Simulation summary

* Al₅NiRhRu₃ in No. 99: SevenNet-l3i5 (machine-learned potential) elastic constant C44 40.05 GPa, νH 0.373, longitudinal acoustic velocity (polycrystalline average) 5.918 km/s, aggregate shear-wave velocity VS 2.661 km/s, θD^el 376.5 K
* LuMg₂SbO₆ in No. 146, on the lattice of Mg2ScSbO6: SevenNet-0 (machine-learned potential) elastic constant C44 87.01 GPa, νH 0.302, longitudinal acoustic velocity (polycrystalline average) 6.561 km/s, aggregate shear-wave velocity VS 3.496 km/s, θD^el 517.2 K
* InPtLi₂ in No. 216: DFT-PBEsol elastic constant C44 48.87 GPa, νH 0.365
* PtCo₄Ti₅ in No. 123: EAM (force field) (remark: doubtful: it relaxed to a cell whose proportions differ from the given one's by over 8%) elastic constant C44 88.84 GPa, νH 0.371
* Zn₃Hg₂MgTe₆ in No. 156: SevenNet-l3i5 (machine-learned potential) elastic constant C44 12.35 GPa, νH 0.331, longitudinal acoustic velocity (polycrystalline average) 3.080 km/s, aggregate shear-wave velocity VS 1.548 km/s, θD^el 161.3 K
* Al₅Ni₂Nb in No. 139: MACE-MPA-0 (machine-learned potential) elastic constant C44 110.5 GPa, νH 0.243, longitudinal acoustic velocity (polycrystalline average) 7.270 km/s, aggregate shear-wave velocity VS 4.237 km/s, θD^el 582.8 K
* ordered MgGe₀.₅Si₀.₅N₂ in No. 82: PET-OMAD-S (machine-learned potential) elastic constant C44 142.7 GPa, νH 0.278, longitudinal acoustic velocity (polycrystalline average) 8.494 km/s, aggregate shear-wave velocity VS 4.711 km/s, θD^el 698.4 K
* Ca₄AsS₂Cl in No. 139: PET-OMAD-S (machine-learned potential) elastic constant C44 25.26 GPa, νH 0.234, longitudinal acoustic velocity (polycrystalline average) 5.683 km/s, aggregate shear-wave velocity VS 3.349 km/s, θD^el 385.5 K
* dithallium sulfide (Tl₂S) in No. 164: PET-OMAD-S (machine-learned potential) elastic constant C44 15.86 GPa, νH 0.330, longitudinal acoustic velocity (polycrystalline average) 1.921 km/s, aggregate shear-wave velocity VS 0.967 km/s, θD^el 104.7 K
* ordered K₀.₅Na₀.₅Zn₀.₅Cd₀.₅Sb₀.₅As₀.₅ in No. 156: PET-OMAD-S (machine-learned potential) elastic constant C44 13.76 GPa, νH 0.216, longitudinal acoustic velocity (polycrystalline average) 3.558 km/s, aggregate shear-wave velocity VS 2.141 km/s, θD^el 234.8 K
* Ru5CuGa4 in P4/mmm: PET-OMat-S (machine-learned potential) elastic constant C44 105.8 GPa, νH 0.319, longitudinal acoustic velocity (polycrystalline average) 5.438 km/s, aggregate shear-wave velocity VS 2.806 km/s, θD^el 390.5 K
* Tl₂TeCl₄I₂ in No. 87: PET-OMat-S (machine-learned potential) elastic constant C44 4.41 GPa, νH 0.298, longitudinal acoustic velocity (polycrystalline average) 1.612 km/s, aggregate shear-wave velocity VS 0.864 km/s, θD^el 86.77 K
* InNaPH in No. 186: PET-MAD-S 1.6 (machine-learned potential) elastic constant C44 18.38 GPa, νH 0.219, longitudinal acoustic velocity (polycrystalline average) 4.216 km/s, aggregate shear-wave velocity VS 2.528 km/s, θD^el 306.2 K
* CsTmTe₂ in No. 166: MACE-MPA-0 (machine-learned potential) elastic constant C44 14.38 GPa, νH 0.260, longitudinal acoustic velocity (polycrystalline average) 2.748 km/s, aggregate shear-wave velocity VS 1.564 km/s, θD^el 152.2 K
* RuCo3Al4 in P4/mmm: PET-OMat-S (machine-learned potential) elastic constant C44 129.2 GPa, νH 0.253, longitudinal acoustic velocity (polycrystalline average) 6.953 km/s, aggregate shear-wave velocity VS 4.000 km/s, θD^el 575.5 K
* CdMnSi in P4/nmm, on the lattice of MgMnSi: DFT-HSE06 (remark: doubtful) elastic constant C44 33.45 GPa, νH -0.011, longitudinal acoustic velocity (polycrystalline average) 3.520 km/s, aggregate shear-wave velocity VS 2.502 km/s, θD^el 308.1 K